Task: estimate the PET-OMat-S (machine-learned potential) result for ordered LaAlSe₀.₅S₁.₅ (Pm, monoclinic).
Answer: bulk modulus K 56 GPa